[r²SCAN] LuZrN2 [R-3m, rhombohedral]: formation energy per atom = -2.02 eV per atom